DFT results

* triclinic Ag2Zn2AlGaTe6 [P1]: GGA-PBEsol (remark: without LO-TO splitting) maximum zone-center phonon frequency (no LO-TO splitting) 321 cm^-1
* hexagonal Zr2FeN [P63/mmc]: DFT-LDA (remark: without LO-TO splitting) maximum zone-center phonon frequency (no LO-TO splitting) 511 cm^-1
* cubic Cr3In [Pm-3n]: BEEF-vdW (remark: without LO-TO splitting) maximum zone-center phonon frequency (no LO-TO splitting) 280 cm^-1
* trigonal Sr2IrPtO6 [P-3m1]: MACE-MPA-0 (machine-learned potential) (remark: without LO-TO splitting) maximum zone-center phonon frequency (no LO-TO splitting) 576 cm^-1
* RbNiO6I [P312]: r²SCAN (remark: without LO-TO splitting) maximum zone-center phonon frequency (no LO-TO splitting) 710 cm^-1
* tetragonal Co2WAl2 [I4/mmm]: GGA-PBEsol (remark: without LO-TO splitting) maximum zone-center phonon frequency (no LO-TO splitting) 525 cm^-1
* cubic Pt7Pd [Fm-3m]: GGA-PBEsol (remark: without LO-TO splitting) maximum zone-center phonon frequency (no LO-TO splitting) 216 cm^-1
* orthorhombic BeZn3Se2Te2 [Pmm2]: PET-MAD-S 1.6 (machine-learned potential) (remark: without LO-TO splitting) maximum zone-center phonon frequency (no LO-TO splitting) 478 cm^-1